According to PBEsol on HSE06 geometries, a vacant O site paired with Mg at the Ti position (VO–MgTi) in rutile titanium(IV) oxide (charge -1, spin 1/2, about C1 symmetry, nucleus: Ti with 6 O at 1.88 to 2.02 Å, 2.93 Å from the atom with the most spin) (remark: not checked against measurements) has a nuclear quadrupole coupling constant C_Q of ⁴⁷Ti of 15.3 MHz.